First-principles data

## C30H12O4 (P-1), at 8 gigapascals
r²SCAN+D3(BJ) results
effective mass of electrons: 1.74 m₀

## Zr2Nb3Te4 (Cm)
HSE results
remark: doubtful: it includes the strain energy of another functional's geometry
E_form: -0.75 eV per atom